DFT results

CoGa3 in P42/mnm, at 300 K; DFT-r2SCAN (remark: metallic, and in good metals electrons carry most of the heat; the lattice part leaves out scattering by electrons, so may be too high); electronic contribution to the thermal conductivity at 300 K (Wiedemann–Franz law): 10 W/m-K; lattice thermal conductivity along the a axis within a single 100 nm grain: 1.9 W/m-K; b-axis κ_ph within one 100 nm crystallite: 1.9 W/m-K; lattice thermal conductivity κ_L of an individual 100 nm crystallite along the c axis: 1.2 W/m-K
B1 TiC, temperature: 300 K; DFT-r2SCAN (remark: metallic, and in good metals electrons carry most of the heat; the lattice part leaves out scattering by electrons, so may be too high); electronic contribution to the thermal conductivity at 300 K (Wiedemann–Franz law): 63 W/m-K; lattice thermal conductivity: 72 W/m-K; κ_L (isotopically pure): 80 W/m-K; lattice contribution to the thermal conductivity with 100 nm grains: 40 W/m-K; lattice thermal diffusivity (D_lat): 26 mm²/s; volumetric heat capacity at constant volume: 2.79 MJ/(m³ K); heat-capacity-weighted anharmonic linewidth-to-frequency ratio in percent: 0.45 [measured: thermal conductivity = 21 W/(m K) (ceramic, 298 K)]
Nb3Se4 in P63/m, at 300 K; DFT-r2SCAN (remark: metallic, and in good metals electrons carry most of the heat; the lattice part leaves out scattering by electrons, so may be too high); electronic contribution to the thermal conductivity at 300 K (Wiedemann–Franz law): 1.9 W/m-K; lattice thermal conductivity: 4.7 W/m-K; κ_L (isotopically pure): 4.8 W/m-K; lattice contribution to the thermal conductivity with 100 nm grains: 3.2 W/m-K; lattice thermal diffusivity (D_lat): 2.7 mm²/s; volumetric heat capacity at constant volume: 1.76 MJ/(m³ K); heat-capacity-weighted anharmonic linewidth-to-frequency ratio in percent: 0.93
Nb5N6 in P63/mcm, #193, temperature: 300 K; DFT-r2SCAN (remark: metallic, and in good metals electrons carry most of the heat; the lattice part leaves out scattering by electrons, so may be too high); electronic contribution to the thermal conductivity at 300 K (Wiedemann–Franz law): 4.7 W/m-K; phonon thermal conductivity along the a axis: 14 W/m-K; b-direction phonon thermal conductivity k_ph: 14 W/m-K; κ_L,c: 12 W/m-K
delta′-NbN, temperature: 300 K; DFT-r2SCAN (remark: metallic, and in good metals electrons carry most of the heat; the lattice part leaves out scattering by electrons, so may be too high); electronic contribution to the thermal conductivity at 300 K (Wiedemann–Franz law): 41 W/m-K; lattice thermal conductivity: 150 W/m-K; κ_L (isotopically pure): 150 W/m-K; lattice contribution to the thermal conductivity with 100 nm grains: 50 W/m-K; lattice thermal diffusivity (D_lat): 52 mm²/s; volumetric heat capacity at constant volume: 2.88 MJ/(m³ K); heat-capacity-weighted anharmonic linewidth-to-frequency ratio in percent: 0.29 [measured: NbN (cubic, Fm-3m): thermal conductivity = 4.3 W/(m K)]
MnB4 in Pnnm, #58, temperature: 300 K; DFT-r2SCAN (remark: metallic, and in good metals electrons carry most of the heat; the lattice part leaves out scattering by electrons, so may be too high); PBEsol Wiedemann-Franz electronic thermal conductivity κ_el at 300 K: 20 W/m-K; phonon thermal conductivity along the a axis: 60 W/m-K; b-direction phonon thermal conductivity k_ph: 82 W/m-K; κ_L,c: 65 W/m-K
Ta2Te3 in C2/m, #12, temperature: 300 K; r2SCAN+rVV10 (remark: metallic, and in good metals electrons carry most of the heat; the lattice part leaves out scattering by electrons, so may be too high); electronic thermal conductivity at 300 K from the Wiedemann–Franz law (r2SCAN): 3.4 W/m-K; phonon thermal conductivity along the a axis: 0.90 W/m-K; b-direction phonon thermal conductivity k_ph: 8.1 W/m-K; κ_L,c: 4.0 W/m-K
Ni5Ge3 in C2/c, at 300 K; DFT-r2SCAN (remark: metallic, and in good metals electrons carry most of the heat; the lattice part leaves out scattering by electrons, so may be too high); PBEsol Wiedemann-Franz electronic thermal conductivity κ_el at 300 K: 21 W/m-K; phonon thermal conductivity along the a axis: 1.5 W/m-K; b-direction phonon thermal conductivity k_ph: 1.5 W/m-K; κ_L,c: 1.4 W/m-K
Ta3B2 in P4/mbm, at 300 K; DFT-r2SCAN (remark: metallic, and in good metals electrons carry most of the heat; the lattice part leaves out scattering by electrons, so may be too high); electronic contribution to the thermal conductivity at 300 K (Wiedemann–Franz law): 79 W/m-K; phonon thermal conductivity along the a axis: 140 W/m-K; b-direction phonon thermal conductivity k_ph: 140 W/m-K; κ_L,c: 220 W/m-K
Hf2Ge in I4/mcm, #140, temperature: 300 K; DFT-r2SCAN (remark: metallic, and in good metals electrons carry most of the heat; the lattice part leaves out scattering by electrons, so may be too high); electronic contribution to the thermal conductivity at 300 K (Wiedemann–Franz law): 31 W/m-K; phonon thermal conductivity along the a axis: 19 W/m-K; b-direction phonon thermal conductivity k_ph: 19 W/m-K; κ_L,c: 24 W/m-K
Nb3Te4 in P63/m, #176, temperature: 300 K; r2SCAN+rVV10 (remark: metallic, and in good metals electrons carry most of the heat; the lattice part leaves out scattering by electrons, so may be too high); electronic thermal conductivity at 300 K from the Wiedemann–Franz law (r2SCAN): 1.6 W/m-K; lattice thermal conductivity: 3.1 W/m-K; κ_L (isotopically pure): 3.1 W/m-K; lattice contribution to the thermal conductivity with 100 nm grains: 2.0 W/m-K; lattice thermal diffusivity (D_lat): 2.0 mm²/s; volumetric heat capacity at constant volume: 1.52 MJ/(m³ K); heat-capacity-weighted anharmonic linewidth-to-frequency ratio in percent: 1.3
Zr3Cu in P4/mmm, at 300 K; DFT-r2SCAN (remark: metallic, and in good metals electrons carry most of the heat; the lattice part leaves out scattering by electrons, so may be too high); electronic contribution to the thermal conductivity at 300 K (Wiedemann–Franz law): 16 W/m-K; phonon thermal conductivity along the a axis: 3.7 W/m-K; b-direction phonon thermal conductivity k_ph: 3.7 W/m-K; κ_L,c: 2.7 W/m-K
IrAl3 in P63/mmc, #194, temperature: 300 K; DFT-r2SCAN (remark: metallic, and in good metals electrons carry most of the heat; the lattice part leaves out scattering by electrons, so may be too high); electronic contribution to the thermal conductivity at 300 K (Wiedemann–Franz law): 28 W/m-K; lattice thermal conductivity: 5.2 W/m-K; κ_L (isotopically pure): 5.2 W/m-K; lattice contribution to the thermal conductivity with 100 nm grains: 4.1 W/m-K; lattice thermal diffusivity (D_lat): 2.2 mm²/s; volumetric heat capacity at constant volume: 2.37 MJ/(m³ K); heat-capacity-weighted anharmonic linewidth-to-frequency ratio in percent: 2.8
CrB-type NbB in Cmcm, #63, temperature: 300 K; DFT-r2SCAN (remark: metallic, and in good metals electrons carry most of the heat; the lattice part leaves out scattering by electrons, so may be too high); electronic contribution to the thermal conductivity at 300 K (Wiedemann–Franz law): 76 W/m-K; phonon thermal conductivity along the a axis: 290 W/m-K; b-direction phonon thermal conductivity k_ph: 190 W/m-K; κ_L,c: 220 W/m-K [measured: thermal conductivity = 15.6 W/(m K) (300 K)]
Mn3Sn2 in Pnma, #62, temperature: 300 K; DFT-r2SCAN (remark: metallic, and in good metals electrons carry most of the heat; the lattice part leaves out scattering by electrons, so may be too high); PBEsol Wiedemann-Franz electronic thermal conductivity κ_el at 300 K: 5.6 W/m-K; lattice thermal conductivity: 2.0 W/m-K; κ_L (isotopically pure): 2.0 W/m-K; lattice contribution to the thermal conductivity with 100 nm grains: 1.5 W/m-K; lattice thermal diffusivity (D_lat): 0.94 mm²/s; volumetric heat capacity at constant volume: 2.14 MJ/(m³ K); heat-capacity-weighted anharmonic linewidth-to-frequency ratio in percent: 2.1
Nb5Si3 in I4/mcm, at 300 K; DFT-r2SCAN (remark: metallic, and in good metals electrons carry most of the heat; the lattice part leaves out scattering by electrons, so may be too high); electronic contribution to the thermal conductivity at 300 K (Wiedemann–Franz law): 29 W/m-K; phonon thermal conductivity along the a axis: 29 W/m-K; b-direction phonon thermal conductivity k_ph: 29 W/m-K; κ_L,c: 27 W/m-K
τ-MnAl in P4/mmm, at 300 K; DFT-r2SCAN (remark: metallic, and in good metals electrons carry most of the heat; the lattice part leaves out scattering by electrons, so may be too high); PBEsol Wiedemann-Franz electronic thermal conductivity κ_el at 300 K: 52 W/m-K; lattice thermal conductivity along the a axis within a single 100 nm grain: 21 W/m-K; b-axis κ_ph within one 100 nm crystallite: 21 W/m-K; lattice thermal conductivity κ_L of an individual 100 nm crystallite along the c axis: 19 W/m-K
ordered TiGe1.5Si0.5 in C2221, #20, temperature: 300 K; DFT-r2SCAN (remark: metallic, and in good metals electrons carry most of the heat; the lattice part leaves out scattering by electrons, so may be too high); electronic contribution to the thermal conductivity at 300 K (Wiedemann–Franz law): 53 W/m-K; phonon thermal conductivity along the a axis: 6.5 W/m-K; b-direction phonon thermal conductivity k_ph: 7.6 W/m-K; κ_L,c: 10 W/m-K
η-TiNi3, temperature: 300 K; DFT-r2SCAN (remark: metallic, and in good metals electrons carry most of the heat; the lattice part leaves out scattering by electrons, so may be too high); electronic contribution to the thermal conductivity at 300 K (Wiedemann–Franz law): 31 W/m-K; lattice thermal conductivity: 17 W/m-K; κ_L (isotopically pure): 19 W/m-K; lattice contribution to the thermal conductivity with 100 nm grains: 12 W/m-K; lattice thermal diffusivity (D_lat): 5.0 mm²/s; volumetric heat capacity at constant volume: 3.32 MJ/(m³ K); heat-capacity-weighted anharmonic linewidth-to-frequency ratio in percent: 0.38
TaGe2 in P6222, #180, temperature: 300 K; DFT-r2SCAN (remark: metallic, and in good metals electrons carry most of the heat; the lattice part leaves out scattering by electrons, so may be too high); electronic contribution to the thermal conductivity at 300 K (Wiedemann–Franz law): 17 W/m-K; lattice thermal conductivity: 8.7 W/m-K; κ_L (isotopically pure): 9.2 W/m-K; lattice contribution to the thermal conductivity with 100 nm grains: 5.4 W/m-K; lattice thermal diffusivity (D_lat): 3.6 mm²/s; volumetric heat capacity at constant volume: 2.44 MJ/(m³ K); heat-capacity-weighted anharmonic linewidth-to-frequency ratio in percent: 0.48 [measured: thermal conductivity = 0.35 W/(cm K)]
fcc Ir in Fm-3m, #225, temperature: 300 K; DFT-r2SCAN (remark: metallic, and in good metals electrons carry most of the heat; the lattice part leaves out scattering by electrons, so may be too high); electronic contribution to the thermal conductivity at 300 K (Wiedemann–Franz law): 160 W/m-K; lattice thermal conductivity: 56 W/m-K; κ_L (isotopically pure): 59 W/m-K; lattice contribution to the thermal conductivity with 100 nm grains: 32 W/m-K; lattice thermal diffusivity (D_lat): 20 mm²/s; volumetric heat capacity at constant volume: 2.80 MJ/(m³ K); heat-capacity-weighted anharmonic linewidth-to-frequency ratio in percent: 0.24 [measured: thermal conductivity = 147 W/(m K) (at STP)]
MnP-type PtGe in Pnma, #62, temperature: 300 K; DFT-r2SCAN (remark: metallic, and in good metals electrons carry most of the heat; the lattice part leaves out scattering by electrons, so may be too high); electronic contribution to the thermal conductivity at 300 K (Wiedemann–Franz law): 33 W/m-K; lattice thermal conductivity: 2.4 W/m-K; κ_L (isotopically pure): 2.4 W/m-K; lattice contribution to the thermal conductivity with 100 nm grains: 1.8 W/m-K; lattice thermal diffusivity (D_lat): 1.0 mm²/s; volumetric heat capacity at constant volume: 2.42 MJ/(m³ K); heat-capacity-weighted anharmonic linewidth-to-frequency ratio in percent: 2.8
In3GeO6 in Cmc21, at 300 K; DFT-r2SCAN (remark: metallic, and in good metals electrons carry most of the heat; the lattice part leaves out scattering by electrons, so may be too high); electronic contribution to the thermal conductivity at 300 K (Wiedemann–Franz law): 23 W/m-K; lattice thermal conductivity along the a axis within a single 100 nm grain: 2.3 W/m-K; b-axis κ_ph within one 100 nm crystallite: 2.0 W/m-K; lattice thermal conductivity κ_L of an individual 100 nm crystallite along the c axis: 3.1 W/m-K
alpha-ZrSi in Pnma, #62, temperature: 300 K; DFT-r2SCAN (remark: metallic, and in good metals electrons carry most of the heat; the lattice part leaves out scattering by electrons, so may be too high); electronic contribution to the thermal conductivity at 300 K (Wiedemann–Franz law): 37 W/m-K; phonon thermal conductivity along the a axis: 27 W/m-K; b-direction phonon thermal conductivity k_ph: 33 W/m-K; κ_L,c: 28 W/m-K [measured: ZrSi (phase not stated): thermal conductivity = 15.6 W/(m K) (293 K)]
Al in Fm-3m, #225, temperature: 300 K; DFT-r2SCAN (remark: metallic, and in good metals electrons carry most of the heat; the lattice part leaves out scattering by electrons, so may be too high); electronic contribution to the thermal conductivity at 300 K (Wiedemann–Franz law): 340 W/m-K; lattice thermal conductivity: 21 W/m-K; κ_L (isotopically pure): 21 W/m-K; lattice contribution to the thermal conductivity with 100 nm grains: 17 W/m-K; lattice thermal diffusivity (D_lat): 8.9 mm²/s; volumetric heat capacity at constant volume: 2.34 MJ/(m³ K); heat-capacity-weighted anharmonic linewidth-to-frequency ratio in percent: 1.5 [measured: thermal conductivity = 238 W/(m K) (fcc, 273 to 373 K)]
NiAs-type ScTe in P63/mmc, #194, temperature: 300 K; r2SCAN+rVV10 (remark: metallic, and in good metals electrons carry most of the heat; the lattice part leaves out scattering by electrons, so may be too high); electronic thermal conductivity at 300 K from the Wiedemann–Franz law (r2SCAN): 17 W/m-K; lattice thermal conductivity: 11 W/m-K; κ_L (isotopically pure): 11 W/m-K; lattice contribution to the thermal conductivity with 100 nm grains: 7.2 W/m-K; lattice thermal diffusivity (D_lat): 6.9 mm²/s; volumetric heat capacity at constant volume: 1.56 MJ/(m³ K); heat-capacity-weighted anharmonic linewidth-to-frequency ratio in percent: 1.0
β-Nb2C, temperature: 300 K; DFT-r2SCAN (remark: metallic, and in good metals electrons carry most of the heat; the lattice part leaves out scattering by electrons, so may be too high); electronic contribution to the thermal conductivity at 300 K (Wiedemann–Franz law): 20 W/m-K; lattice thermal conductivity: 46 W/m-K; κ_L (isotopically pure): 46 W/m-K; lattice contribution to the thermal conductivity with 100 nm grains: 22 W/m-K; lattice thermal diffusivity (D_lat): 20 mm²/s; volumetric heat capacity at constant volume: 2.33 MJ/(m³ K); heat-capacity-weighted anharmonic linewidth-to-frequency ratio in percent: 0.10 [measured: Nb2C (hcp, P63/mmc): thermal conductivity = 17 W/(m K) (296 K)]
L12-ordered CrPt3, temperature: 300 K; DFT-r2SCAN (remark: metallic, and in good metals electrons carry most of the heat; the lattice part leaves out scattering by electrons, so may be too high); PBEsol Wiedemann-Franz electronic thermal conductivity κ_el at 300 K: 25 W/m-K; lattice thermal conductivity: 5.9 W/m-K; κ_L (isotopically pure): 5.9 W/m-K; lattice contribution to the thermal conductivity with 100 nm grains: 4.2 W/m-K; lattice thermal diffusivity (D_lat): 2.2 mm²/s; volumetric heat capacity at constant volume: 2.68 MJ/(m³ K); heat-capacity-weighted anharmonic linewidth-to-frequency ratio in percent: 1.3
Ti3AlC2 in P63/mmc, #194, temperature: 300 K; DFT-r2SCAN (remark: metallic, and in good metals electrons carry most of the heat; the lattice part leaves out scattering by electrons, so may be too high); electronic contribution to the thermal conductivity at 300 K (Wiedemann–Franz law): 43 W/m-K; lattice thermal conductivity: 34 W/m-K; κ_L (isotopically pure): 38 W/m-K; lattice contribution to the thermal conductivity with 100 nm grains: 21 W/m-K; lattice thermal diffusivity (D_lat): 14 mm²/s; volumetric heat capacity at constant volume: 2.43 MJ/(m³ K); heat-capacity-weighted anharmonic linewidth-to-frequency ratio in percent: 0.41 [measured: thermal conductivity = 40 W/(m K) (hexagonal MAX phase, ceramic, 298 K)]
SrNb4O6 in P4/mmm, at 300 K; DFT-r2SCAN (remark: metallic, and in good metals electrons carry most of the heat; the lattice part leaves out scattering by electrons, so may be too high); electronic contribution to the thermal conductivity at 300 K (Wiedemann–Franz law): 19 W/m-K; phonon thermal conductivity along the a axis: 6.9 W/m-K; b-direction phonon thermal conductivity k_ph: 6.9 W/m-K; κ_L,c: 1.9 W/m-K
Ti2AlC MAX phase in P63/mmc, at 300 K; DFT-r2SCAN (remark: metallic, and in good metals electrons carry most of the heat; the lattice part leaves out scattering by electrons, so may be too high); electronic contribution to the thermal conductivity at 300 K (Wiedemann–Franz law): 65 W/m-K; lattice thermal conductivity: 30 W/m-K; κ_L (isotopically pure): 33 W/m-K; lattice contribution to the thermal conductivity with 100 nm grains: 18 W/m-K; lattice thermal diffusivity (D_lat): 13 mm²/s; volumetric heat capacity at constant volume: 2.33 MJ/(m³ K); heat-capacity-weighted anharmonic linewidth-to-frequency ratio in percent: 0.43 [measured: thermal conductivity = 27 W/(m K) (ceramic)]
ordered NiGe0.75Si0.25 in P21/m, #11, temperature: 300 K; DFT-r2SCAN (remark: metallic, and in good metals electrons carry most of the heat; the lattice part leaves out scattering by electrons, so may be too high); PBEsol Wiedemann-Franz electronic thermal conductivity κ_el at 300 K: 69 W/m-K; lattice thermal conductivity: 6.1 W/m-K; κ_L (isotopically pure): 6.2 W/m-K; lattice contribution to the thermal conductivity with 100 nm grains: 4.3 W/m-K; lattice thermal diffusivity (D_lat): 2.1 mm²/s; volumetric heat capacity at constant volume: 2.94 MJ/(m³ K); heat-capacity-weighted anharmonic linewidth-to-frequency ratio in percent: 1.3